First-principles data

| Crystal | System | Method | Remark | Mean length of the Si atom's bonds to the host (in the fourth atomic layer) [Å] |
|---|---|---|---|---|
| clean GaAs(001) with the β2(2×4) reconstruction | neutral Si atom on Ga's site, 2.55 nm² cell | r2SCAN+rVV10 | includes a rearrangement of the surface; the reference has a trapped carrier, so it depends on that one's depth | 2.39 |